AlN, defect pair of a missing N atom and Sc at the Al position (VN–ScAl), charge -1, spin 1, about Cs symmetry, nucleus: Al with 4 N at 1.89 to 1.90 Å, 4.84 Å from the atom with the most spin / r2SCAN on HSE06 geometries / e²qQ/h of ²⁷Al 1.78 MHz / Voronoi atomic spin population ρ 0.009 electrons
α-Al2O3 (R-3c), Ta on Al's site, charge -1, spin 3/2, about C3 symmetry, nucleus: Al with 6 O at 1.87 to 1.99 Å, 2.69 Å from the atom with the most spin / r2SCAN on HSE06 geometries / e²qQ/h of ²⁷Al 1.60 MHz / Voronoi atomic spin population ρ 0.019 electrons